Calculations on the point defect Cd_{Cu} in Y4RuCu2Zn (R-3m, rhombohedral) (1-in-8 replacement) with HSE yield a density of states within about 0.4 eV of the Fermi energy of 0.538 states/eV per atom.

Calculations on a neutral Ni vacancy (next to 3 Ir and 9 Ni) in IrNi5 (P-62m) (36-atom cell) with BEEF-vdW yield a density of states within about 0.4 eV of the Fermi energy of 1.451 states/eV per atom, a spin polarisation near the Fermi level of -49.69 %, a total spin moment per cell of 24.63 μ_B and a maximum local spin moment of 0.854 μ_B.

With PBEsol+U, we obtain for the point defect Hf_{W}^{0} (site 1 of 2) in HfW2TiO8 (Imm2, orthorhombic) (cell size N_atoms = 36) a density of states within about 0.4 eV of the Fermi energy of 0.312 states/eV per atom.

Calculations on Pd3Pt3Pb14 (R3m, rhombohedral) with DFT-LDA yield a density of states within about 0.4 eV of the Fermi energy of 0.503 states/eV per atom.

Calculations on Fe3Se4 (R-3) with GGA-PBEsol (remark: doubtful: the average over energy may be far from the value at the Fermi level itself, and can even change the other way) yield a density of states within about 0.4 eV of the Fermi energy of 0.698 states/eV per atom and a spin polarisation near the Fermi level of 11.84 %.

Calculations on the point defect Co_{Fe} in Fe3GaSi2 (P6/mmm, hexagonal) (16.7% Co doping) with r²SCAN yield a density of states within about 0.4 eV of the Fermi energy of 0.524 states/eV per atom, a spin polarisation near the Fermi level of -47.81 %, a total spin moment per cell of 7.551 μ_B and a maximum local spin moment of 1.792 μ_B.

With r²SCAN, we obtain for the point defect Ru_{Fe} in Hf2Fe3Pt (P63/mmc, hexagonal) (1-in-18 replacement) (remark: doubtful) a density of states within about 0.4 eV of the Fermi energy of 0.827 states/eV per atom, a spin polarisation near the Fermi level of -8.70 %, a total spin moment per cell of 13.75 μ_B and a maximum local spin moment of 2.576 μ_B.

Calculations on the point defect Mg_{Zn}^{0} (3-fold site) in MgScZn3 (P21/m, monoclinic) (cell size N_atoms = 40) with GGA-PBEsol yield a density of states within about 0.4 eV of the Fermi energy of 0.523 states/eV per atom.

Calculations on Ta4CdC2P (Amm2, orthorhombic) with GGA-PBEsol (remark: doubtful: it relaxed to a cell whose proportions differ from the given one's by over 8%) yield a density of states within about 0.4 eV of the Fermi energy of 0.311 states/eV per atom.

With r²SCAN, we obtain for the point defect Mo_{Zr} in ZrPdAg (P4/nmm, tetragonal) (1-in-8 replacement) a density of states within about 0.4 eV of the Fermi energy of 0.465 states/eV per atom.

With GGA-PBEsol, we obtain for Zr3S (I-4, tetragonal) a density of states within about 0.4 eV of the Fermi energy of 0.808 states/eV per atom, a Hill-averaged shear modulus G_H of 58.61 GPa, a modulus of elasticity (Hill average) of 152.6 GPa, an elastic modulus C11 of 200.1 GPa, an elastic modulus C12 of 101.4 GPa and an elastic modulus C13 of 80.10 GPa.

Calculations on Ta4B7P (Cmmm, orthorhombic) (close dopant pair) with GGA-PBEsol yield a density of states within about 0.4 eV of the Fermi energy of 0.372 states/eV per atom.

With HSE, we obtain for the point defect Au_{Ru} (next to 7 Al, 6 Ru and 1 Ta) in TaRu6Al5 (C2/m, monoclinic) (1-in-18 replacement) a density of states within about 0.4 eV of the Fermi energy of 0.346 states/eV per atom.

With optPBE-vdW, we obtain for Fe5Ni3B4 (Amm2, orthorhombic) a density of states within about 0.4 eV of the Fermi energy of 0.778 states/eV per atom, a spin polarisation near the Fermi level of -14.50 % and a maximum local spin moment of 1.822 μ_B.

With GGA-PBEsol, we obtain for Pt5Sn (C2/m) a density of states within about 0.4 eV of the Fermi energy of 0.790 states/eV per atom.

With DFT-LDA, we obtain for the point defect Pd_{Au} in Y2Rh3Au (R-3m, rhombohedral) (1-in-4 replacement) a density of states within about 0.4 eV of the Fermi energy of 0.796 states/eV per atom.

Calculations on Pd2TeSe6 (P-31m) with TM yield a density of states within about 0.4 eV of the Fermi energy of 0.480 states/eV per atom.

With HSE12, we obtain for Ti5Si3 (P63/mcm, hexagonal) a density of states within about 0.4 eV of the Fermi energy of 0.346 states/eV per atom.

With rVV10, we obtain for a neutral Cl vacancy (site 2 of 2) in TcCl3 (C2/m) (32-atom cell) a density of states within about 0.4 eV of the Fermi energy of 0.776 states/eV per atom.

Calculations on Ca substituting for Gd in GdNi2 (Fd-3m) (12.5% Ca) with r²SCAN yield a density of states within about 0.4 eV of the Fermi energy of 0.665 states/eV per atom, a spin polarisation near the Fermi level of 20.31 %, a total spin moment per cell of 49.56 μ_B and a maximum local spin moment of 7.205 μ_B.

With GGA-PBEsol, we obtain for the point defect Sn_{Ta} (site 1 of 2) in TiTaC (R3m, rhombohedral) (1-in-8 replacement) a density of states within about 0.4 eV of the Fermi energy of 0.643 states/eV per atom.

Calculations on NpIr2Si2 (Cmme, orthorhombic) with r²SCAN (remark: not the ground state) yield a density of states within about 0.4 eV of the Fermi energy of 0.765 states/eV per atom, a spin polarisation near the Fermi level of 46.51 % and a maximum local spin moment of 3.535 μ_B.

Calculations on ScInCS (P2/m, monoclinic) with GGA-PBEsol yield a density of states within about 0.4 eV of the Fermi energy of 0.193 states/eV per atom and an enthalpy of mixing ΔH_mix from the R-3m end members Sc2CS and In2CS of 38.37 meV atom⁻¹.

With GGA-PBEsol, we obtain for the point defect Bi_{Ge} in Cu2GeS3 (Imm2, orthorhombic) (1-in-5 replacement) a density of states within about 0.4 eV of the Fermi energy of 0.279 states/eV per atom.

With TM, we obtain for the point defect Li_{i}^{0} in Si6C5Ge (P-4m2, tetragonal) (cell size N_atoms = 48) a density of states within about 0.4 eV of the Fermi energy of 0.100 states/eV per atom.

With HSE, we obtain for the point defect Ti_{Sc} in Sc2Ni3Zn (P63/mmc, hexagonal) (1-in-12 replacement) a density of states within about 0.4 eV of the Fermi energy of 0.490 states/eV per atom.

With HSE, we obtain for the point defect I_{Te} in CuSbTe (P213, cubic) (1-in-8 replacement) a density of states within about 0.4 eV of the Fermi energy of 0.478 states/eV per atom.

Calculations on Mo2CoNi (I4/mmm, tetragonal) with r²SCAN+rVV10 yield a density of states within about 0.4 eV of the Fermi energy of 0.703 states/eV per atom, a spin polarisation near the Fermi level of 24.43 % and a maximum local spin moment of 1.318 μ_B.

With optB88-vdW, we obtain for As substituting for P (next to 3 Mo and 3 Ta) in TaNbMo4P6 (P-6m2) (1 in 18) a density of states within about 0.4 eV of the Fermi energy of 0.455 states/eV per atom.

Calculations on PdNi7GeSi7 (Pm, monoclinic) with HSE yield a density of states within about 0.4 eV of the Fermi energy of 0.212 states/eV per atom.

Calculations on Bi substituting for Al (next to 10 Al and 2 Mo) in MoAl5 (R-3c) (2.5% Bi) with HSE yield a density of states within about 0.4 eV of the Fermi energy of 0.256 states/eV per atom.

With r²SCAN+rVV10+SOC, we obtain for the point defect H_{i}^{0} in La6As2P3Se (P-1, triclinic) (cell size N_atoms = 36) a density of states within about 0.4 eV of the Fermi energy of 0.182 states/eV per atom.